{"compound": "gas-phase reaction W(CH3)4(NH2)2 + NH3 → W(CH3)3(NH2)3 + CH4", "method": "ωB97X-D3(BJ)", "d(W–N) of the new bond in the first product [angstrom]": 2.00, "Mayer bond order of the first product's new tungsten–nitrogen bond": 1.22, "first product's Hirshfeld charge on tungsten [e]": 0.65, "length of the newly formed H–C bond in the second product [angstrom]": 1.10, "H-C Mayer BO (bond formed, product 2)": 1.00}